When Y2O3 (Ia-3) is measured, the refractive index is 1.92 (mean index) and the electronic permittivity is 3.64. With r2SCAN shifted to the HSE06 gap, we obtain for Y2O3 (yttrium(III) oxide) in Pbca, no. 61 a zero-frequency electronic refractive index of 1.93, an ε∞ of 3.71, a n at 589 nm of 1.96, a Δn (long-wavelength limit) of 0.025, a Δn at 589 nm of 0.027 and an Abbe number of 43. Calculations on Rb2HfF6 (rubidium hexafluorohafnate(IV)) in P42/mnm, no. 136 with r2SCAN shifted to the HSE06 gap yield a zero-frequency electronic refractive index of 1.39, an ε∞ of 1.93, a n at 589 nm of 1.39, a Δn (long-wavelength limit) of 0.011, a Δn at 589 nm of 0.011 and an Abbe number of 92.